Computed values

According to MACE-MPA-0 (machine-learned potential), a neutral lanthanum-on-yttrium antisite defect (LaY) in AsLaSbY (space group R3m) (vs. pure elements, 28 atoms/cell) has a ΔEf of -0.05 eV.